Computed values

Formula & System & Functional & Remark & ⁷¹Ga quadrupolar coupling constant C_Q [MHz] & Quadrupolar asymmetry parameter η$_{Q}$ \\
\hline
a-InGaZnO$_{4}$ (cooling rate 270 K/ps) & Ga atom (with a share of the trapped electrons; neighbours O at 1.89, 1.90 and 1.91 Å; nearest metal Ga at 2.37 Å; 2.28 Å from the defect) at interstitial H (charge -1; as a hydroxyl; nearest metals Ga at 2.3 Å, Ga at 2.6 Å, In at 2.9 Å, Ga at 2.9 Å and Zn at 3.0 Å) & DFT-r2SCAN & such values missed their lab check; a learned potential made the glass; metals trap two of the electrons, and in HSE06 such forms are almost never as stable as charge +1; includes a lasting rearrangement of the glass & -17.6 & 0.29 \\